{"compound": "wurtzite-derived ZnSiN2", "method": "revPBE+D3(BJ)", "hole effective mass (harmonic mean over directions) [m_e]": 1.211}
{"compound": "ordered InTe0.5Se0.5", "space_group": "R3m, No. 160", "method": "LDA", "remark": "without LO-TO splitting", "ω_max(Γ) [cm^-1]": 220}
{"compound": "KSc3VP4", "space_group": "P-43m, No. 215", "system": "+2.4% biaxial strain in the (001) plane, other dimensions held", "method": "LDA", "average nearest-neighbour interatomic distance [Å]": 2.485, "shortest Sc nearest-neighbour distance [Å]": 2.595, "maximum distance from Sc to its first-shell neighbors [Å]": 2.597}
{"compound": "tetragonal K2SnBr6", "space_group": "P4/mnc, No. 128", "system": "-1% uniaxial strain along [100]", "method": "GGA-PBE", "unit cell dimension c [Å]": 11.26, "ρ [g/cm3]": 3.531, "average nearest-neighbour interatomic distance [Å]": 2.842, "shortest K nearest-neighbour distance [Å]": 3.504, "maximum distance from K to its first-shell neighbors [Å]": 3.782, "average lateral strain [%]": 0.267, "experimental value": "unstrained K2SnBr6 (phase not stated): density = 3.783 g/cm³"}
{"compound": "anatase-type SnO2", "system": "on the lattice of ZrO2", "method": "GGA-PBEsol", "lowest zone-center optical phonon frequency (negative if imaginary) [cm^-1]": 145.5}
{"compound": "LiMnInF6", "space_group": "P321, No. 150", "method": "PBE+U", "total magnetic moment per atom [μB per atom]": 0.56}
{"compound": "Ge3Si", "space_group": "P-4m2", "method": "GGA-PBEsol", "Debye temperature from elastic constants [K]": 398.0}
{"compound": "Nb2S5", "space_group": "Cmmm, No. 65", "method": "PET-MAD-S 1.6 (machine-learned potential)", "E − E(I4/mmm) [meV per atom]": -164.9}